{"formula": "gas-phase dissociative ionization e⁻ + WF6(NHMe2) → WF5(NHMe2) + F⁺ + 2 e⁻", "xc": "r²SCAN-D4//ωB97X-D3(BJ)", "remark": "not checked against measurements", "thermodynamic threshold energy at 0 K [eV]": 21.87}
{"formula": "CH3CH2I adsorbed on Rh(111)", "xc": "detailed balance with unit sticking on r²SCAN+rVV10//rev-vdW-DF2", "remark": "the same calculation in rev-vdW-DF2 missed its lab check on binding energies; the slab's lower magnetic state isn't used", "base-10 logarithm of the desorption rate constant in s⁻¹ at 200 °C": 0.1, "base-10 logarithm of the desorption rate constant in s⁻¹ at 300 °C": 2.8, "base-10 logarithm of the desorption rate constant in s⁻¹ at 400 °C": 4.7}
{"formula": "amorphous SiO2 with 4.1 F per nm²", "case": "reaction HfCp(NMe2)3 → Hf(C5H5)(NMe2)2* + NMe2* (opening one of the surface's Si-O bonds; HfCp(NMe2)3 = (cyclopentadienyl)tris(dimethylamido)hafnium), 1.45 nm² cell, gas at 10 Pa", "xc": "transition-state theory on r²SCAN+rVV10", "remark": "this method missed its lab check on sticking probabilities; one patch of a glass that a learned potential made; the product can fall back, so it assumes a further step that takes 1 s; the slab has a lower form; with estimated vibrations", "log10(net TOF / s⁻¹) at 150 °C, without competing reactions": -0.4, "log10(net TOF / s⁻¹) at 250 °C, without competing reactions": -3.8, "log10(net TOF / s⁻¹) at 350 °C, without competing reactions": -6.1, "log10(net TOF / s⁻¹) at 450 °C, without competing reactions": -7.7}
{"formula": "gas-phase ion-pair formation e⁻ + ScCl2(OEt) → ScCl2⁻ + OEt⁺ (rearranged) + e⁻", "xc": "PBE0-D3(BJ)//ωB97X-D3(BJ)", "remark": "not checked against measurements", "thermodynamic threshold energy at 0 K [eV]": 9.87}
{"formula": "amorphous SiBCN with 8% H (modelled as Si28B24N54C8H10)", "case": "one Kr atom, at one cell's lowest site, centred 3.1 Å from the nearest atom of the undisturbed glass, closest contact Kr to H 3.17 Å, at rest", "xc": "r²SCAN+rVV10", "remark": "the glass is a bond-switching model; bonds of the glass change; counted from a lower form of the glass", "Bader topological charge of Kr [e]": 0.00, "max. glass-atom displacement [Å]": 0.76, "glass deformation energy E_def [eV]": 0.02}
{"formula": "CuAl2", "sg": "I4/mcm", "case": "free-standing 1.1 nm thick (100) film, 11 atomic layers, both faces Al-terminated and cut 1.09 Å above the next Al layer, 300 K, current along [010]", "xc": "PBEsol on rescaled r²SCAN geometries", "remark": "not checked against measurements", "ballistic conductance per width G/W at -0.2 eV relative to the Fermi level [G₀/nm]": 12.3, "ballistic conductance per width G/W at -0.1 eV relative to the Fermi level [G₀/nm]": 12.4, "ballistic conductance per width G/W at +0.1 eV relative to the Fermi level [G₀/nm]": 13.1, "ballistic conductance per width G/W at +0.2 eV relative to the Fermi level [G₀/nm]": 13.4}
{"formula": "the reaction SiClF2* → SiClF* + F* on Si-terminated NbSi2(10-12)", "xc": "rev-vdW-DF2", "remark": "not checked against measurements", "energy of reaction with all species adsorbed separately [eV]": 0.26}
{"formula": "amorphous Ga-Zn oxide (Ga:Zn = 1:2)", "case": "Ga atom (neighbours O at 1.83, 1.90 and 1.93 Å; nearest metal Ga at 2.73 Å; 1.97 Å from the defect) with the most spin in its sphere at an O vacancy (charge +1; the missing O was bonded to 1 Ga and 3 Zn; nearest metals Ga at 2.0 Å, Zn at 2.2 Å, Zn at 2.3 Å, Zn at 2.7 Å and Zn at 3.3 Å)", "xc": "HSE06 on r²SCAN geometries", "remark": "not checked against measurements; a learned potential made the glass; this method's Ga and In couplings were 30 to 70% too small in two measured radicals; the isotropic part lacks core polarization; this form is never the stable one in HSE06", "isotropic component of the ⁶⁹Ga hyperfine coupling tensor [MHz]": 2327, "principal ⁶⁹Ga hyperfine coupling constant of smallest magnitude [MHz]": 2259, "intermediate-magnitude principal value of the ⁶⁹Ga hyperfine tensor [MHz]": 2260, "largest-magnitude principal value of the ⁶⁹Ga hyperfine tensor [MHz]": 2462}
{"formula": "(110) face of bare molybdenum", "case": "ordered monolayer of the carboxylic acid C12H24O3 (R-COOH → RCOO* + ½ H2, R = 11-hydroxyundecyl), molecular coverage 4.09 nm⁻², 2 per periodic cell", "xc": "optB88-vdW on rev-vdW-DF2 geometries", "remark": "not checked against measurements; a carboxylate has bent over, and binds through its carbon too", "per-molecule reaction energy ΔEr (from the uncoated surface and gaseous reactant, ΔEr < 0 favorable) [eV]": -3.66}
{"formula": "freestanding HfO₂ membrane with (001) faces and 6 cation layers, derived from the monoclinic P21/c polymorph", "case": "pristine surface, (1×2) cell", "xc": "HSE06 on r²SCAN+rVV10 geometries", "remark": "this method missed its lab check; the k-mesh can miss a band edge", "ionisation energy from the bulk band edge (mean of both faces) [eV]": 8.81}
{"formula": "H-adatom-decorated Cr_W in isolated 1L 2H-WSe₂", "xc": "HSE06", "remark": "the same atoms are lower as another defect; the spin is unsure; may be a broken-symmetry spin state; such sites, shapes and spins missed their lab check", "total magnetic moment (spin only) in charge state +1 [Bohr magnetons]": 0.0}
{"formula": "H-Si(110) surface with each top Si atom singly terminated", "case": "etch step (*Si)(*SiH)2SiH + HBr(g) → (*Si)(*SiH)2SiBr + H2(g) (HBr replacing H), supercell cross-section 1.25 nm²", "xc": "transition-state theory on rev-vdW-DF2//r²SCAN+rVV10", "remark": "r2SCAN+rVV10 missed its lab check on barriers", "log10 of the reaction rate per free site in s⁻¹ from the gas phase at 1 Torr and 25 °C": -13.4, "log10 of the reaction rate per free site in s⁻¹ from the gas phase at 1 Torr and 250 °C": -6.2, "log10 of the reaction rate per free site in s⁻¹ from the gas phase at 1 Torr and 600 °C": -2.2, "log10 k (k in s⁻¹, reaction from the adsorbed state, 25 °C)": -6.1}